DFT results

NaAg7Ta8O24 in Pm by r²SCAN -> crystal density 8.97 g/cc, formation energy with respect to competing phases 1 meV atom⁻¹, crystal binding energy relative to isolated atoms 6.14 eV/atom
CrRhF6 in P312 by r²SCAN+U -> crystal density 5.00 g/cc, formation energy with respect to competing phases 33 meV atom⁻¹